Computed values

Q: What does PET-MAD-S 1.6 (machine-learned potential) give for zinc-site silver in NiZnAl₄ [#97] (1/4 substitution)?
A: The substitution energy is 0.6 eV.

Task: estimate the r2SCAN result for P substituting for S in a sheet of MoS2 (1 in 24).
Answer: substitution energy 2.1 eV

Task: estimate the PBEsol result for tetragonal CsAuI3 perovskite [I4/mmm].
Answer: formation energy per atom -0.9 eV atom⁻¹

Q: What does r2SCAN give for Cs₄SnGeICl₁₁ [#8]?
A: The formation energy per atom is -1.7 eV atom⁻¹.

In experiments on GaSb (F-43m), a = 6.12 Å (zincblende, 293 K) and the density is 5.62 g/cm³ (298 K).
Q: What does r2SCAN give for GaSb-I?
A: The unit cell dimension a is 6.133 Å, the calculated density is 5.513 g cm⁻³, the nearest-neighbor distance averaged over all atoms is 2.656 Å and the average distance between Ga and its 4 nearest neighbours is 2.656 Å.

Task: estimate the PBEsol result for a neutral germanium vacancy (next to 4 Si) in Ge₃Si₂C [#44] (30-atom supercell, referenced to the pure elements) (remark: doubtful).
Answer: ΔEf 0.8 eV

Task: estimate the PET-MAD-S 1.6 (machine-learned potential) result for a neutral Si-on-Te antisite in a sheet of SiTe2 (36-atom cell, Te-rich).
Answer: ΔEf 0.3 eV

Q: What does SevenNet-0 (machine-learned potential) give for Be₂AlNi₃ [#164]?
A: The incompressibility is 186 GPa.